First-principles data

tetragonal AlPtTa [I4mm] | PET-OMat-S (machine-learned potential) | bulk modulus B0 191 GPa
orthorhombic Al2PtIr [Cmme] | GGA-PBEsol | bulk modulus B0 213 GPa
trigonal VTi3Ta2C3 [P3m1] | PET-OMAD-S (machine-learned potential) | bulk modulus B0 172 GPa
trigonal VBaAsO6 [P312] | PET-OMAD-S (machine-learned potential) | bulk modulus B0 100 GPa
trigonal MoNbZr [P3m1] | PET-OMAD-S (machine-learned potential) | bulk modulus B0 145 GPa
cubic Lu3MgO [Pm-3m] | PET-OMAD-S (machine-learned potential) | bulk modulus B0 76 GPa
cubic PdAuZrMg [F-43m] | GGA-PBEsol | bulk modulus B0 133 GPa
rhombohedral LuNaTe2 [R-3m] | GGA-PBEsol | bulk modulus B0 33 GPa